| Crystal | Symmetry | System | Functional | Remark | Result |
|---|---|---|---|---|---|
| GaAlN2 | P3m1 | neutral Al vacancy, 36-atom cell | revPBE+D3 | doubtful | cell spin magnetic moment 3 Bohr magnetons |
| ordered Sc0.5Ga0.5N | P3m1 | Va(Sc)^{0}, 36-atom cell | PBEsol | - | cell spin magnetic moment 2.999 Bohr magnetons; largest atomic spin magnetic moment 0.473 Bohr magnetons |
| NiFeSb | R3m | Ag(Ni), 1 in 8 | r²SCAN+rVV10 | doubtful | cell spin magnetic moment 0.111 Bohr magnetons; largest atomic spin magnetic moment 3.297 Bohr magnetons |
| Ti3N2O3 | Cm | Nb substituting for Ti (site 5 of 6), 16.7% Nb | HSE06 | doubtful | cell spin magnetic moment 0.499 Bohr magnetons; largest atomic spin magnetic moment 0.204 Bohr magnetons |
| Ca2NF | R-3m | Va(Ca)^{0}, 28-atom cell | LDA | - | cell spin magnetic moment 2 Bohr magnetons; largest atomic spin magnetic moment 0.547 Bohr magnetons |
| cubic SrTiO3 | Pm-3m | Va(Ti)^{0}, 40-atom cell | PBEsol | doubtful: the moment doesn't fit the electron count, so bands are partly filled on this k-mesh | cell spin magnetic moment 3.333 Bohr magnetons; largest atomic spin magnetic moment 0.371 Bohr magnetons |
| ordered Ge1.5Si1.5N4 | C2 | Va(Ge)^{0} (site 2 of 2), 28-atom cell | PBE+D3(BJ) | - | cell spin magnetic moment 4 Bohr magnetons; largest atomic spin magnetic moment 0.466 Bohr magnetons |
| InGa3Se3S | P3m1 | Cd(In), under +2% of biaxial strain in the (0001) plane (on the ordered crystal's own axes), 1 in 4 | revPBE+D3(BJ) | doubtful | cell spin magnetic moment 0.000 Bohr magnetons; largest atomic spin magnetic moment 0.000 Bohr magnetons |